At the DFT (r2SCAN) level, KHgSb [P63/mmc] shows an atomic volume of 34.6 Å3/atom.

At the r2SCAN+rVV10 level, the (0001) surface of ilmenite CdTiO3 [R-3] shows a specific surface energy of 1.05 J/m2.

According to DFT (r2SCAN), a neutral Te vacancy defect (VTe) in rhombohedral AlSiTe [R3̄m, no. 166] (tellurium-rich environment) has an E_f of 2.89 eV.

According to a learned potential, harmonic, on a structure that the potential relaxed and DFT didn't, orthorhombic HfSnO₃ [Pbam, no. 55] has a wavenumber of the lowest-lying q = 0 optical phonon computed with an ML potential (negative for an unstable mode) of 45 1/cm, a highest zone-centre mode wavenumber from an ML force field neglecting LO/TO splitting of 806 1/cm, a lowest phonon frequency at cell-doubling wavevectors from a machine-learning potential (negative if imaginary) of 34 1/cm, an imaginary soft-mode frequency from an ML potential (most negative value, 0 if none) of 0 1/cm, a phonon ω_max (MLIP) of 812 1/cm and an average phonon frequency from a machine-learning interatomic potential of 292 1/cm.

At the DFT (r2SCAN) level, a neutral Ba vacancy defect (VBa) in orthorhombic KBaPO₄ [Pnma, no. 62] shows a net magnetic moment of the vacancy supercell relative to the pristine supercell of 1.98 μ_B.

At the DFT (r2SCAN) level, a (101̄0)-oriented hexagonal Zr₅Hg₄ surface [P6₃/mcm, no. 193] shows a DFT-r2SCAN adsorption energy of atomic hydrogen of -1.39 eV.

At the hybrid DFT (HSE06) level, CaWF6 [R-3m] shows a calculated smallest direct gap of 2.11 eV, a density ρ of 3.73 g cm⁻³ and an energy above the convex hull of competing phases of 8 meV atom⁻¹.

At the r2SCAN+rVV10 level, Sc4AuGa3 [Pm] shows a density ρ of 6.20 g cm⁻³, an energy above the convex hull of competing phases of 20 meV atom⁻¹, a cohesive energy of 4.43 eV/atom and a DOS(EF) of 0.60 per eV per atom.

According to r2SCAN+U, Mo31PO48 [R3] has a rigidity modulus of 60 GPa and a modulus of elasticity in tension of 162 GPa.

At the r2SCAN+rVV10 level, tetragonal HgSnAs₂ [I4̄2d, no. 122] shows an E_f of -0.04 eV/atom.

At the r2SCAN+rVV10 level, tetragonal Mg₂HgCdSe₄ [P4̄m2, no. 115] shows an atomic volume of 27.4 Å3/atom.

At the r2SCAN+U level, monoclinic Ba₂GdMoO₆ [C2/m, no. 12] shows a formation energy of a surface O vacancy of 4.32 eV.